- homogeneous gas reaction SiH2I2 + SiF2 → SiH2ISiF2I (bond insertion): PW6B95-D3(BJ)//ωB97X-D3(BJ) ΔH$_{rxn}$ at 298 K -130.1 kJ/mol
- SiCl(CH$_{2}$CH$_{3}$)(CH$_{3}$)$_{2}$ + Zn(C$_{2}$H$_{5}$)$_{2}$ → SiCl(CH$_{2}$CH$_{3}$)$_{2}$(CH$_{3}$) + Zn(C$_{2}$H$_{5}$)(CH$_{3}$) (gas-phase ligand exchange): r2SCAN-D4//ωB97X-D3(BJ) (remark: not checked against measurements) ΔH$_{rxn}$ at 298 K -9.0 kJ/mol
- TaI$_{5}$ + SiH(CH$_{3}$)$_{3}$ → TaHI$_{4}$ + SiI(CH$_{3}$)$_{3}$ (gas-phase ligand exchange): PW6B95-D3(BJ)//ωB97X-D3(BJ) (remark: not checked against measurements) ΔH$_{rxn}$ at 298 K 7.3 kJ/mol
- gas-phase insertion pathway from Si(CH$_{3}$)$_{4}$ + SiCl$_{2}$ to CH$_{3}$Si(CH$_{3}$)$_{2}$SiCl$_{2}$CH$_{3}$: PW6B95-D3(BJ)//ωB97X-D3(BJ) ΔH$_{rxn}$ at 298 K -152.6 kJ/mol
- the gas-phase ligand exchange Sc(Me-amd)Cp2 + AlH3 → ScHCp2 + AlH2(Me-amd), Me-amd: N,N'-dimethylacetamidinate: PW6B95-D3(BJ)//ωB97X-D3(BJ) (remark: not checked against measurements) ΔH$_{rxn}$ at 298 K 0.7 kJ/mol
- gas-phase insertion pathway from MoOCl$_{4}$ + SiHCl to MoO(SiHCl$_{2}$)Cl$_{3}$: PW6B95-D3(BJ)//ωB97X-D3(BJ) (remark: the same calculation in ωB97M-V missed its lab check on transition metals' reaction enthalpies) ΔH$_{rxn}$ at 298 K -257.4 kJ/mol
- gas-phase ligand exchange CuCl + Si(CH3)3(N(CH3)2) → Cu(N(CH3)2) + SiCl(CH3)3: CCSD(T)//ωB97X-D3(BJ) (remark: not checked against measurements) ΔH$_{rxn}$ at 298 K 87.0 kJ/mol
- Rh(CH$_{3}$)F$_{5}$ + Al(CH$_{3}$)$_{3}$ → Rh(CH$_{3}$)$_{2}$F$_{4}$ + Al(CH$_{3}$)$_{2}$F (gas-phase ligand exchange): PBE0-D3(BJ)//ωB97X-D3(BJ) (remark: not checked against measurements; a species has a lower, rearranged form; a species is a high-lying quartet, not what would really form) ΔH$_{rxn}$ at 298 K -359.2 kJ/mol
- gas-phase ligand exchange Ir(EtCp)(cod) + AlH3 → IrH(cod) + AlH2(EtCp), cod: 1,5-cyclooctadiene: ωB97M-V//ωB97X-D3(BJ) (remark: not checked against measurements) ΔH$_{rxn}$ at 298 K 154.9 kJ/mol, Gibbs free energy of reaction at 100 °C and 1 bar 133.3 kJ/mol, Gibbs free energy of reaction at 200 °C and 1 bar 127.0 kJ/mol, Gibbs free energy of reaction at 300 °C and 1 bar 120.5 kJ/mol, Gibbs free energy of reaction at 400 °C and 1 bar 114.0 kJ/mol
- GaH(C$_{2}$H$_{5}$)$_{2}$ + H$_{2}$ → GaH$_{2}$(C$_{2}$H$_{5}$) + C$_{2}$H$_{6}$ (gas-phase protonolysis): r2SCAN-D4//ωB97X-D3(BJ) ΔH$_{rxn}$ at 298 K -28.4 kJ/mol
- protolysis reaction HI + SiI(CH$_{3}$)$_{2}$(N(CH$_{3}$)$_{2}$) → CH$_{4}$ + SiI$_{2}$(CH$_{3}$)(N(CH$_{3}$)$_{2}$) in the gas phase: r2SCAN-D4//ωB97X-D3(BJ) ΔH$_{rxn}$ at 298 K -77.6 kJ/mol
- gas-phase insertion pathway from VCl$_{4}$ + SiF$_{2}$ to V(SiClF$_{2}$)Cl$_{3}$: PBE0-D3(BJ)//ωB97X-D3(BJ) (remark: the same calculation in ωB97M-V missed its lab check on transition metals' reaction enthalpies) ΔH$_{rxn}$ at 298 K -127.9 kJ/mol
- the gas-phase ligand exchange PtH(CH3)2Cp + BH3 → PtH2(CH3)Cp + BH2CH3: PBE0-D3(BJ)//ωB97X-D3(BJ) (remark: not checked against measurements) ΔH$_{rxn}$ at 298 K -80.5 kJ/mol
- SiHCl$_{2}$CH$_{3}$ + Al(CH$_{3}$)$_{3}$ → SiCl$_{2}$(CH$_{3}$)$_{2}$ + AlH(CH$_{3}$)$_{2}$ (gas-phase ligand exchange): PW6B95-D3(BJ)//ωB97X-D3(BJ) (remark: not checked against measurements) ΔH$_{rxn}$ at 298 K -13.0 kJ/mol
- oxidative addition reaction Pt(CH$_{3}$)$_{2}$(CO) + HI → PtH(CH$_{3}$)$_{2}$I(CO) in the gas phase: PW6B95-D3(BJ)//ωB97X-D3(BJ) (remark: the same calculation in ωB97M-V missed its lab check on transition metals' reaction enthalpies; a species has a lower, rearranged form) ΔH$_{rxn}$ at 298 K -71.4 kJ/mol
- Ti(NH$_{2}$)Cl$_{3}$ + NH$_{3}$ → Ti(NH$_{2}$)$_{2}$Cl$_{2}$ + HCl (gas-phase protonolysis): PBE0-D3(BJ)//ωB97X-D3(BJ) (remark: the same calculation in ωB97M-V missed its lab check on transition metals' reaction enthalpies) ΔH$_{rxn}$ at 298 K 68.4 kJ/mol
- gas-phase oxidative addition Rh(EtCp) + HBr → RhH(EtCp)Br: r2SCAN-D4//ωB97X-D3(BJ) (remark: the same calculation in ωB97M-V missed its lab check on transition metals' reaction enthalpies) ΔH$_{rxn}$ at 298 K -265.4 kJ/mol
- gas-phase ligand exchange Pt(CH3)3Cp + Al(CH3)3 → Pt(CH3)4 + Al(CH3)2Cp: r2SCAN-D4//ωB97X-D3(BJ) (remark: not checked against measurements) ΔH$_{rxn}$ at 298 K 114.3 kJ/mol
- gas-phase abstraction Ni(EtCp)2 + F → Ni(cyclo[C(CHCH3)CHCHCHCH])(EtCp) + HF: PBE0-D3(BJ)//ωB97X-D3(BJ) (remark: the same calculation in ωB97M-V missed its lab check on transition metals' reaction enthalpies) ΔH$_{rxn}$ at 298 K -215.9 kJ/mol
- Si(CH$_{3}$)$_{3}$(OH) + H$_{2}$O → Si(CH$_{3}$)$_{2}$(OH)$_{2}$ + CH$_{4}$ (gas-phase protonolysis): r2SCAN-D4//ωB97X-D3(BJ) ΔH$_{rxn}$ at 298 K -119.3 kJ/mol
- the gas-phase oxidative addition NbHCp2 + NH3 → NbH2(NH2)Cp2: ωB97M-V//ωB97X-D3(BJ) (remark: this method missed its lab check on transition metals' reaction enthalpies) ΔH$_{rxn}$ at 298 K -28.4 kJ/mol, Gibbs free energy of reaction at 100 °C and 1 bar 37.3 kJ/mol, Gibbs free energy of reaction at 200 °C and 1 bar 54.8 kJ/mol, Gibbs free energy of reaction at 300 °C and 1 bar 72.1 kJ/mol, Gibbs free energy of reaction at 400 °C and 1 bar 89.1 kJ/mol
- the gas-phase ligand exchange IrH2F4 + SiH4 → IrH3F3 + SiH3F: ωB97M-V//ωB97X-D3(BJ) (remark: not checked against measurements; a species has a lower, rearranged form; strong spin-orbit coupling is left out; a species is a high-lying quartet, not what would really form) ΔH$_{rxn}$ at 298 K -54.2 kJ/mol, Gibbs free energy of reaction at 100 °C and 1 bar -62.5 kJ/mol, Gibbs free energy of reaction at 200 °C and 1 bar -64.4 kJ/mol, Gibbs free energy of reaction at 300 °C and 1 bar -66.2 kJ/mol, Gibbs free energy of reaction at 400 °C and 1 bar -68.0 kJ/mol
- ReCl$_{5}$ + SiH$_{2}$I$_{2}$ → ReCl$_{4}$I + SiH$_{2}$ClI (gas-phase ligand exchange): PW6B95-D3(BJ)//ωB97X-D3(BJ) (remark: not checked against measurements; strong spin-orbit coupling is left out) ΔH$_{rxn}$ at 298 K -31.3 kJ/mol
- gas-phase ligand exchange Co(EtCp)2 + AlH3 → CoH(EtCp) + AlH2(EtCp): PW6B95-D3(BJ)//ωB97X-D3(BJ) (remark: not checked against measurements) ΔH$_{rxn}$ at 298 K 77.1 kJ/mol
- gas-phase protolysis SiH(N(CH3)2)(OH)2 + H2O → Si(N(CH3)2)(OH)3 + H2: ωB97M-V//ωB97X-D3(BJ) ΔH$_{rxn}$ at 298 K -109.3 kJ/mol, Gibbs free energy of reaction at 100 °C and 1 bar -96.3 kJ/mol, Gibbs free energy of reaction at 200 °C and 1 bar -93.2 kJ/mol, Gibbs free energy of reaction at 300 °C and 1 bar -90.5 kJ/mol, Gibbs free energy of reaction at 400 °C and 1 bar -88.0 kJ/mol
- the gas-phase ligand exchange Sc(Me-amd)Cp2 + Si2H6 → ScHCp2 + CH3NC(CH3)N(CH3)SiH2SiH3, Me-amd: N,N'-dimethylacetamidinate: ωB97M-V//ωB97X-D3(BJ) (remark: not checked against measurements) ΔH$_{rxn}$ at 298 K 139.8 kJ/mol, Gibbs free energy of reaction at 100 °C and 1 bar 134.7 kJ/mol, Gibbs free energy of reaction at 200 °C and 1 bar 132.9 kJ/mol, Gibbs free energy of reaction at 300 °C and 1 bar 131.2 kJ/mol, Gibbs free energy of reaction at 400 °C and 1 bar 129.3 kJ/mol
- the gas-phase oxygen transfer Pt(CH2CHCH2)2 + N2O → PtO(CH2CHCH2)2 + N2: r2SCAN-D4//ωB97X-D3(BJ) (remark: the same calculation in ωB97M-V missed its lab check on transition metals' reaction enthalpies; a species has a lower, rearranged form) ΔH$_{rxn}$ at 298 K 0.9 kJ/mol
- MoOCl$_{4}$ + GeH$_{4}$ → MoH(O)Cl$_{3}$ + GeH$_{3}$Cl (gas-phase ligand exchange): PBE0-D3(BJ)//ωB97X-D3(BJ) (remark: not checked against measurements) ΔH$_{rxn}$ at 298 K -12.7 kJ/mol
- gas-phase ligand exchange Ir(hfac)(CO)2 + SiH3N(CH3)2 → Ir(N(CH3)2)(CO)2 + SiH3OC(CF3)(CHC(CF3)(O)), hfac: hexafluoroacetylacetonate: PBE0-D3(BJ)//ωB97X-D3(BJ) (remark: not checked against measurements) ΔH$_{rxn}$ at 298 K 119.4 kJ/mol
- silylation channel of the gas-phase RuF5 + SiHCl3 reaction leading to Ru(SiCl3)F4 + HF: ωB97M-V//ωB97X-D3(BJ) (remark: not checked against measurements; a species has a lower, rearranged form) ΔH$_{rxn}$ at 298 K -161.3 kJ/mol, Gibbs free energy of reaction at 100 °C and 1 bar -153.3 kJ/mol, Gibbs free energy of reaction at 200 °C and 1 bar -150.3 kJ/mol, Gibbs free energy of reaction at 300 °C and 1 bar -147.2 kJ/mol, Gibbs free energy of reaction at 400 °C and 1 bar -144.2 kJ/mol
- gas-phase ligand exchange Mo((CH3)3CN)2(N(CH3)2)2 + SiH(CH3)3 → MoH((CH3)3CN)2(N(CH3)2) + Si(CH3)3(N(CH3)2): PBE0-D3(BJ)//ωB97X-D3(BJ) (remark: not checked against measurements) ΔH$_{rxn}$ at 298 K 4.2 kJ/mol
- oxidative addition reaction CoCl$_{2}$ + Si$_{2}$H$_{6}$ → Co(SiH$_{3}$)$_{2}$Cl$_{2}$ in the gas phase: PBE0-D3(BJ)//ωB97X-D3(BJ) (remark: the same calculation in ωB97M-V missed its lab check on transition metals' reaction enthalpies; a species has a lower, rearranged form; the bond is only partly broken in the product; a species is a high-lying doublet, not what would really form) ΔH$_{rxn}$ at 298 K 50.2 kJ/mol